At the optB86b-vdW on r²SCAN geometries level, Pt on Al's site in Mo3Al (Pm-3n) (rich limits set by the pure elements or spontaneous vacancies, ignoring other compounds) (remark: not checked against measurements) shows a defect formation energy of dissolved Pt, Mo-rich chemical potentials, bulk Pt reference of -0.31 eV and a defect formation energy of dissolved Pt, Al-rich chemical potentials, bulk Pt reference of 0.60 eV.
At the RPBE on r²SCAN geometries level, a substitutional Sb impurity at the C site in ZrC (zirconium carbide) (Fm-3m) (remark: not checked against measurements) shows a solution energy of Sb relative to bulk Sb and diamond of 5.08 eV.
At the DFT-r2SCAN level, a substitutional Mg impurity at the Si site in TiSi2 (titanium silicide) (Cmcm) (lowest-energy inequivalent site) (remark: not checked against measurements) shows a heat of solution of magnesium (references: bulk Mg and bulk Si) of 0.73 eV.
At the RPBE on r²SCAN geometries level, a substitutional Nb impurity at the Ti site in Ti5Si3 (titanium silicide) (P6_3/mcm) (most stable of the symmetry-inequivalent sites, chemical-potential limits from the pure elements or the onset of spontaneous vacancies, other compounds neglected) (remark: not checked against measurements) shows a defect formation energy of dissolved Nb, Ti-rich chemical potentials, bulk Nb reference of 0.22 eV and a defect formation energy of dissolved Nb, Si-rich chemical potentials, bulk Nb reference of -0.98 eV.